DFT results

Ir(111) (clean surface), surface Ir atom (bonded to 9 Ir, and to C of the adsorbate; 0.1 Å above the adsorbate-free surface's top heavy atom; one of 2 alike) beside intact adsorbed CoCp2, coverage 0.98 per nm² | r2SCAN+rVV10 (remark: partly dissociated, with a bond stretched by over 18%; may be in another magnetic state) | shortest Ir-Ir bond distance 2.70 Å | longest Ir-Ir bond distance 2.79 Å | Ir–C bond length to the adsorbate 2.14 Å